Computed values

With r2SCAN-D4/SMD//B3LYP-D4, we obtain for the aqueous reaction in which a water molecule, assisted by HF, cleaves the Si-F bond of Si(OH)F2-F (explicit solvation by 3 further H2O, 1 mol dm⁻³ etchant, associative mechanism as an alternative to the lowest route found) (remark: this method missed its lab check) an effective activation Gibbs energy at 25 °C (maximum rise above the lowest preceding minimum, reactants included) of 58.6 kJ/mol.
Calculations on Ruddlesden-Popper-type Sr2TiO4 with 2 La and 2 Al substituting for Sr and Ti, respectively, per 4 formula units (lowest arrangement found, stress-free, space group Pmma, the ideal Ruddlesden-Popper cell's axes a ≤ b) with PBEsol on r2SCAN+rVV10 geometries (remark: not checked against measurements) yield an a-axis Born effective charge averaged over the La atoms of 3.90 e, a bb component of the Born effective charge tensor averaged over La sites of 3.90 e, an average c-axis Born charge of lanthanum of 4.11 e, an a-axis Born effective charge averaged over the Sr atoms of 2.41 e, a bb component of the Born effective charge tensor averaged over Sr sites of 2.41 e and an average c-axis Born charge of strontium of 2.73 e.
With ωB97M-V//PBE0-D3(BJ), we obtain for the gas-phase reaction Hf(NMe2)3(OtBu) → Hf(NMe2)3 + OtBu (remark: not checked against measurements) a bond dissociation enthalpy (BDE) at 298 K of 519.6 kJ/mol, a ΔG_rxn at 298 K and 1 bar of 468 kJ/mol, a ΔG_rxn at 500 K and 1 bar of 430 kJ/mol and a ΔG_rxn at 700 K and 1 bar of 392 kJ/mol.
With ωB97M-V/SMD//B3LYP-D4, we obtain for TS1 for Si-N cleavage of Si(OH)3-NHCH3 (SiCN cluster model) by aqueous F⁻ (3 further explicit waters, etchant at 1 mol/L, associative path; at this point: Si-F forms) a Wiberg bond order (WBO) of the silicon–nitrogen bond to the leaving group of 0.72, an IAO-derived charge of the silicon center of 1.86 e, a net atomic charge of the leaving N from IAO population analysis of -0.85 e and a Si-F Wiberg bond order (forming bond) of 0.21.
With r2SCAN, we obtain for an O atom (of a hydroxyl; neighbours Ga at 1.98 Å (which has 4 O), In at 2.32 Å (5 O); H at 0.962 Å; 0.96 Å from the defect) at interstitial H (charge -1; as a hydroxyl; nearest metals Ga at 2.6 Å, In at 2.9 Å, In at 3.0 Å, Ga at 3.8 Å and Zn at 3.8 Å) in low-density non-crystalline InGaZnO4 (mass density 4.75 g/cm³) (remark: such values missed their lab check; a learned potential made the glass; metals trap two of the electrons, and in HSE06 such forms are almost never as stable as charge +1) a ¹⁷O QCC (C_Q) of -7.80 MHz and a quadrupole asymmetry parameter η of 0.51.
Calculations on the reaction HBr(g) → Br(surface) + 1/2 H2(g) on initially bare Cu(100), after adsorbing 7.9 Br per nm² (1.01 nm² cell) with RPBE//r2SCAN+rVV10 (remark: r2SCAN+rVV10 missed its lab check) yield a coverage-averaged reaction energy, 0 → this coverage of -0.79 eV.
Calculations on (1-ethyl-1,4-cyclohexadiene)(ethylbenzene)ruthenium adsorbed on amorphous SiO2 with 4.1 OH/nm² (lateral cell area 1.45 nm², under 10 Pa of gas) with transition-state theory on ωB97M-V//r2SCAN+rVV10 (remark: not checked against measurements; one patch of a glass that a learned potential made; the reference surface relaxed to a lower form; the slab has a lower form) yield a log10(θ) at adsorption-desorption equilibrium for the intact molecule, 250 °C, reactions ignored of -2.8.
Calculations on wurtzite-type Al0.75Sc0.25N doped with beryllium on 4.17% of the cation sites and oxygen on 4.17% of the anion sites (zero stress, single Al34Sc12Be2N46O2 SQS, homogeneous polarization switching via the nonpolar h-BN-like phase) with HSE06 on r2SCAN+rVV10 geometries yield a calculated VBM–CBM gap (at the transition state) of 3.14 eV.
With scalar-relativistic CCSD(T), we obtain for an isolated pair of neutral H and Sn atoms (lowest electronic state found, head-on collision, by centre-of-mass energy) (remark: not checked against measurements) a distance of closest approach r_0 at E = 1000 eV of 0.2016 Å and a distance of closest approach r_0 at E = 3000 eV of 0.1079 Å.
With r2SCAN+rVV10, we obtain for a free-standing (010) film of 5 cation layers cut from antipolar orthorhombic (Pbca) ZrO2 (indexed on a 10.1 × 5.3 × 5.1 Å cell, bare) (remark: not checked against measurements) a mean cation Bader charge Q_B in cation layer 1 from the surface, averaged over the upper and lower faces of 2.59 e, a mean cation Bader charge Q_B in cation layer 2 from the surface, averaged over the upper and lower faces of 2.67 e and a mean cation Bader charge Q_B in cation layer 3 from the surface, averaged over the upper and lower faces of 2.68 e.
Calculations on P42/nmc-phase HfO2 whose cation sites are 6.25% Al and whose O sites are 1.56% vacant, the vacancies compensating the dopant (in-plane lattice fixed to the polar phase's (001) plane at -3% biaxial strain, most stable orientation of this phase, one Hf30Al2O63 special quasirandom structure) with LDA (remark: not checked against measurements; the tetragonal cell is distorted, and is tetragonal only on average) yield a mean optical dielectric constant of 5.05.
With r2SCAN+rVV10 on rev-vdW-DF2 geometries, we obtain for an ordered monolayer of the phosphonic acid C12H11O3P (R-PO(OH)2 → RPO3H* + ½ H2, R = biphenyl-4-yl) on clean Ru(0001) (4.54 molecules/nm², 2 per cell) (remark: this kind of calculation missed its lab check; such changes were mostly too negative) a work function shift relative to the uncoated surface of -2.81 eV.
Calculations on Cu_i in amorphous GeSe2 (electron chemical potential at midgap) with PBEsol on r2SCAN geometries (remark: not checked against measurements; a learned potential made the glass; no lower charge was tried; the guest binds to a flaw of the glass in some cells) yield a lowest-energy charge state of -1 e.
With scalar-relativistic Hartree-Fock, we obtain for the Na–Mn pair (neutral atoms, isolated) (lowest potential curve found, separated-atom asymptote set to zero) (remark: not checked against measurements) an E_int at R = 0.45 Å of 780.4 eV, an E_int at R = 0.5 Å of 565.8 eV, an E_int at R = 0.6 Å of 323.1 eV, an E_int at R = 0.7 Å of 203.8 eV, an E_int at R = 0.8 Å of 136.3 eV and an E_int at R = 0.9 Å of 91.57 eV.
Calculations on YNi4Si [Cmmm] ((110) top surface, current along [001], single crystal with fully diffuse surfaces, with the a axis shorter than b) with r2SCAN + a Boltzmann size-effect model (remark: not checked against measurements; its bulk resistivity comes from a calculation that missed its lab check) yield a ρ(295 K) of a square wire, w = h = 5 nm of 34.5 micro-ohm cm, a ρ(295 K) of a square wire, w = h = 10 nm of 24.6 micro-ohm cm and a ρ(295 K) of a square wire, w = h = 20 nm of 19.6 micro-ohm cm.
With DD-PBE0 on HSE06 geometries, we obtain for a B-for-Si substitution neighboring H at an interstitial site (B_Si–H_i) in disilicon dinitride oxide [Cmc21] (charge +1, spin 1/2, about C1 symmetry, nucleus: Si with 1 O at 1.61 Å and 3 N at 1.70 to 1.82 Å, 1.82 Å from the atom with the most spin) a local spin population from Voronoi analysis of -0.003 electrons.
With r2SCAN, we obtain for an O atom (bonded to 2 In and 1 Ga; 3.40 Å from the defect) at interstitial H (charge +1; as a hydroxyl; nearest metals In at 2.7 Å, In at 2.7 Å, In at 2.7 Å, Ga at 3.0 Å and In at 3.3 Å) in amorphous InGaO_x (In/Ga = 1/1) (remark: not checked against measurements; a learned potential made the glass; without the cell's charged background, about 0.2 eV higher per unit of positive charge; with the core hole its sign may differ) an initial-state O 1s core-level binding energy shift relative to the O average in the defect-free film of 0.20 eV and a defect-induced initial-state shift in the O 1s binding energy of the same atom of 0.35 eV.
With transition-state theory on r2SCAN+rVV10, we obtain for the reaction Ru(tmm)(CO)3 → C7H5O3Ru* + H* (by C-H scission; Ru(tmm)(CO)3 = tricarbonyl(trimethylenemethane)ruthenium) at a full inhibitor layer of acetic acid (bound by AcOH + OH* → C2H3O2* + H2O; 5.7 per nm²) on wurtzite CoO(0001) with 5.7 bridging OH per nm² (a model of native cobalt oxide) (lateral cell area 1.40 nm², under 10 Pa of gas) (remark: not checked against measurements; from a constrained structure, not a true saddle; the final products' energy is unknown; with estimated vibrations) a lg(r_net / s⁻¹) per site, competing pathways excluded, T = 150 °C of -31.3, a lg(r_net / s⁻¹) per site, competing pathways excluded, T = 250 °C of -25.5 and a lg(r_net / s⁻¹) per site, competing pathways excluded, T = 350 °C of -21.5.
With r2SCAN, we obtain for an added carbon atom in amorphous Ta2N (in one cell, at the most stable site, with nearby atoms Ta 2.12, Ta 2.16, Ta 2.18, Ta 2.20, Ta 2.27, Ta 2.42 Å away, without zero-point energy) (remark: not checked against measurements; a learned potential made the glass) a solution energy at the most stable site (per atom, from diamond) of -1.08 eV.
Calculations on the gas-phase dissociative ionization e⁻ + TaCl4I → TaCl4 + I⁺ + 2 e⁻ with ωB97M-V//ωB97X-D3(BJ) (remark: not checked against measurements; includes a large, rough spin-orbit shift) yield a minimum energy thermochemically required for the reaction at 0 K of 12.25 eV.
With r2SCAN+rVV10, we obtain for a slab model of the orthorhombic Pca21 Hf0.5Zr0.5O2 (010) surface (free-standing, 6 cation layers) (c is the polar axis, cation planes alternate between Hf and Zr, top and bottom surfaces each carry 2 excess O as peroxide per cell (27 Å²)) (remark: the same calculation in HSE06 missed its lab check; the k-mesh can miss a band edge) a bulk-referenced ionization potential (average of the two surfaces) of 9.41 eV.
With harmonic transition-state theory on RPBE//rev-vdW-DF2, we obtain for the reaction Al(dmap)(CH3)* → Al(CH3)* + dmap* on Al-terminated θ-CuAl2(001) (dmap: 1-dimethylamino-2-propoxide) (remark: the surface itself rearranges) a log₁₀ of the forward rate constant k_f (s⁻¹) at 200 °C of 2.9, a log₁₀ of the forward rate constant k_f (s⁻¹) at 300 °C of 4.6, a log₁₀ of the forward rate constant k_f (s⁻¹) at 400 °C of 5.8 and a log10 of the reverse rate constant in s⁻¹ at 300 °C, per site at unit coverages of 6.8.
Calculations on the reaction TiBr4* + AlCl3* → AlBrCl3* + TiBr3* on Al-terminated Al3Ti(110) with r2SCAN+rVV10//rev-vdW-DF2 (remark: the same calculation in rev-vdW-DF2 missed its lab check; may include the slab's own magnetism; the program warned about an electronic state; close to its periodic image, so may depend on the cell's size) yield an activation energy relative to the separately adsorbed reactants of 1.08 eV.
With scalar-relativistic PBE0, we obtain for the Cl–La pair (neutral atoms, isolated) (lowest potential curve found, separated-atom asymptote set to zero) (remark: not checked against measurements) an E_int at R = 2 Å of -2.252 eV and an E_int at R = 2.2 Å of -4.316 eV.